Ag2BiSbS2Cl4 (space group Amm2)
functional: PBEsol+D3(BJ)
mean atomic volume: 21.9 Å³/atom